Crystal; Space group; System; Functional; Remark; Result
orthorhombic AlAgSeS; I212121; -; r2SCAN meta-GGA; -; calculated lowest direct bandgap 2.17 eV
tetragonal In3AgP2Se2; P-4m2; -; HSE06+SOC; -; "intrinsic Seebeck coefficient along the a axis at 600 K -561 μV K⁻¹; intrinsic Seebeck coefficient along the a axis at 900 K -360 μV K⁻¹; undoped c-axis Seebeck coefficient at 600 K -689 μV K⁻¹; undoped c-axis Seebeck coefficient at 900 K -484 μV K⁻¹"
cubic TiCaF6; Fm-3m; mobile holes (h⁺); HSE06+SOC; The holes are so heavy that they may hop rather than move in bands, which the calculation assumes; "Seebeck coefficient at 600 K and a carrier concentration of 1e+18 cm⁻³ 880 μV K⁻¹; Seebeck coefficient at 600 K and a carrier concentration of 1e+19 cm⁻³ 681 μV K⁻¹; Seebeck coefficient at 600 K and a carrier concentration of 1e+20 cm⁻³ 483 μV K⁻¹; Seebeck coefficient at 600 K and a carrier concentration of 1e+21 cm⁻³ 284 μV K⁻¹"
V8N; P42/mnm; -; r2SCAN meta-GGA; -; "average frequency weighted by the V partial VDOS 234 cm-1; average frequency weighted by the N partial VDOS 577 cm-1"
Lu4Hf3O12; P-1; -; r2SCAN meta-GGA; -; "√⟨u_a²⟩ of Lu at 298 K 0.064 Å; rms displacement of Lu along the b axis at 298 K 0.060 Å; 298 K rms displacement ⟨u_c²⟩^(1/2) of lutetium atoms 0.061 Å; √⟨u_a²⟩ of Hf at 298 K 0.055 Å; rms displacement of Hf along the b axis at 298 K 0.056 Å; 298 K rms displacement ⟨u_c²⟩^(1/2) of hafnium atoms 0.065 Å"
orthorhombic TaGdO4; Cmc21; -; r2SCAN meta-GGA; "has imaginary modes; without LO-TO splitting"; top zone-centre optical mode 868 cm-1
cubic CuPd12La4; Im-3m; -; r2SCAN meta-GGA; -; "ω_p 3.7 eV; ⟨v_F²⟩^(1/2) 0.71 ×10⁶ m/s; DOS at E_F summed over both spin channels 0.19 per eV per atom; electron-phonon coupling strength 0.12; transport electron-phonon coupling constant 0.13; phonon energy at which the cumulative transport electron-phonon coupling reaches half its total 9.5 meV"
MnFe6Al5; Cmmm; -; r2SCAN meta-GGA; -; "% change in a per 1% change in cell volume 0.55; percent change in lattice parameter b per 1% change in volume 0.56; relative change in cell parameter c (%) for a relative volume change of 1% -0.11"
monoclinic Al2Si2O9H4; Cc; -; r2SCAN+rVV10; -; specific heat at constant volume at 298 K 0.921 J/g·K
tetragonal SnMg2GeP4; I-4; -; r2SCAN meta-GGA; -; "thermal-expansion term (dE_g/dT)_TE at 300 K 0.00 meV/K; zero-point lattice expansion (ZPLE) contribution to the band gap ZPR 1 meV; ΔE_g(300 K) from thermal expansion (incl. zero-point) 2 meV"
YBi3V4O16; C222; -; r2SCAN meta-GGA; -; "maximum Pockels coefficient r_max 2.03 pm/V; maximum electro-optic figure of merit n³r 19.7 pm/V; maximum electro-optic figure of merit n³r/ε (ε along the field) 0.50 pm/V"
triclinic MgZr(PO4)2·4H2O; P-1; -; r2SCAN meta-GGA; -; "one-dimensional r.m.s. amplitude of vibration of magnesium atoms at 298 K 0.096 Å; one-dimensional r.m.s. amplitude of vibration of zirconium atoms at 298 K 0.074 Å; one-dimensional r.m.s. amplitude of vibration of hydrogen atoms at 298 K 0.204 Å; one-dimensional r.m.s. amplitude of vibration of phosphorus atoms at 298 K 0.076 Å; one-dimensional r.m.s. amplitude of vibration of oxygen atoms at 298 K 0.115 Å"